Computed values

Within r2SCAN meta-GGA, an interstitial Ta atom (Taᵢ) in rhombohedral AlF₃ (remark: a lower state may be missing; the spin is unsure) is found to have a unpaired electrons (charge +5) of 0.0, a unpaired electrons (charge +4) of 1, a unpaired electrons (charge +2) of 1, a unpaired electrons (charge +1) of 2, a unpaired electrons (charge 0) of 1 and a unpaired electrons (charge -1) of 0.0.
Within r2SCAN meta-GGA, substitutional Ir (Ir_C) in diamond (C) (remark: the spin is unsure) is found to have a unpaired electrons (charge +1) of 0.0, a unpaired electrons (charge 0) of 1, a unpaired electrons (charge -1) of 0.0 and a local moment on the Ir atom (charge 0, in its PAW sphere) of 0.39 μB.
An interstitial Al atom (Alᵢ) in ferroelectric LiNbO₃ (#161) was studied in r2SCAN meta-GGA (remark: a lower state may be missing; the guest may have taken a host atom's site), where its unpaired electrons (charge +3) equals 0.0.
Within r2SCAN meta-GGA, a Sb-on-Al substitution (Sb_Al) in monoclinic Al₃N₄Y (#8) (alloy with ordered site occupancy, 2a crystallographic site with 4 adjacent nitrogen atoms, 1.96 Å away on average) is found to have a unpaired electrons (charge +2) of 0.0, a unpaired electrons (charge +1) of 1, a unpaired electrons (charge 0) of 0.0, a unpaired electrons (charge -2) of 0.0 and a local moment on the Sb atom (charge +1, in its PAW sphere) of 0.13 μB.
A Nb-on-Hf substitution (Nb_Hf) in monoclinic HfO₂ (#14) was studied in r2SCAN meta-GGA (remark: the spin is unsure), where its unpaired electrons (charge +1) equals 0.0, its unpaired electrons (charge 0) equals 1, its unpaired electrons (charge -1) equals 2, its unpaired electrons (charge -2) equals 1, its local moment on the Nb atom (charge 0, in its PAW sphere) equals 0.75 μB and its local moment on the Nb atom (charge -1, in its PAW sphere) equals 1.40 μB.
Within r2SCAN meta-GGA, interstitial H in ceria (CeO2) (Fm-3m) is found to have a unpaired electrons (charge +1) of 0.0, a unpaired electrons (charge 0) of 1 and a unpaired electrons (charge -1) of 0.0.
A Nb-on-Sn substitution (Nb_Sn) in alpha-OSn was studied in r2SCAN+rVV10 (remark: the spin is unsure), where its unpaired electrons (charge +2) equals 1 and its local moment on the Nb atom (charge +2, in its PAW sphere) equals 0.53 μB.
Within r2SCAN meta-GGA, an interstitial Ni atom (Niᵢ) in anosovite-type N₅Ta₃ (remark: a lower state may be missing) is found to have a unpaired electrons (charge +4) of 0.0, a unpaired electrons (charge +3) of 1, a unpaired electrons (charge +2) of 2, a unpaired electrons (charge +1) of 1, a unpaired electrons (charge 0) of 0.0 and a local moment on the Ni atom (charge +3, in its PAW sphere) of 0.63 μB.
Within r2SCAN meta-GGA, Mg on Ta's site in B-Ta2O5 (C2/c) is found to have a unpaired electrons (charge +1) of 0.0, a unpaired electrons (charge 0) of 1, a unpaired electrons (charge -1) of 0.0, a unpaired electrons (charge -2) of 1 and a unpaired electrons (charge -3) of 0.0.
An interstitial P atom (Pᵢ) in wurtzite GaN was studied in r2SCAN meta-GGA (remark: the spin is unsure; a lower state may be missing), where its unpaired electrons (charge +3) equals 0.0, its unpaired electrons (charge +1) equals 0.0, its unpaired electrons (charge 0) equals 1, its unpaired electrons (charge -1) equals 0.0 and its local moment on the P atom (charge 0, in its PAW sphere) equals 0.29 μB.
Within r2SCAN meta-GGA, a Sb-on-Ca substitution (Sb_Ca) in cubic CaF₂ (#225) (remark: a lower state may be missing) is found to have a unpaired electrons (charge -4) of 1 and a unpaired electrons (charge -5) of 0.0.
Within r2SCAN meta-GGA, Sb on B's site in zinc-blende BP (F-43m) is found to have a unpaired electrons (charge +2) of 0.0, a unpaired electrons (charge +1) of 1, a unpaired electrons (charge 0) of 0.0 and a local moment on the Sb atom (charge +1, in its PAW sphere) of 0.04 μB.
Ru on Y's site in cubic Y2O3 (Ia-3) (on the 8a site with 6 O neighbours at a mean 2.28 Å) was studied in r2SCAN meta-GGA (remark: the spin is unsure), where its unpaired electrons (charge -3) equals 2, its unpaired electrons (charge -4) equals 1, its local moment on the Ru atom (charge +4, in its PAW sphere) equals 0.98 μB, its local moment on the Ru atom (charge +3, in its PAW sphere) equals 1.59 μB, its local moment on the Ru atom (charge +2, in its PAW sphere) equals 2.19 μB and its local moment on the Ru atom (charge +1, in its PAW sphere) equals 1.64 μB.
A B-on-W substitution (B_W) in 2H-S₂W (#194) was studied in r2SCAN+rVV10 (remark: the spin is unsure), where its unpaired electrons (charge 0) equals 1, its unpaired electrons (charge -2) equals 1, its local moment on the B atom (charge 0, in its PAW sphere) equals 0.00 μB and its local moment on the B atom (charge -2, in its PAW sphere) equals 0.01 μB.
A B-on-O substitution (B_O) in cubic Cu₂O (#224) was studied in r2SCAN meta-GGA, where its unpaired electrons (charge +1) equals 0.0, its unpaired electrons (charge 0) equals 1, its unpaired electrons (charge -1) equals 0.0 and its local moment on the B atom (charge 0, in its PAW sphere) equals 0.02 μB.
Within r2SCAN meta-GGA, a N-on-As substitution (N_As) in cubic AsB (#216) is found to have a unpaired electrons (charge 0) of 0.0, a unpaired electrons (charge -1) of 1 and a local moment on the N atom (charge -1, in its PAW sphere) of 0.07 μB.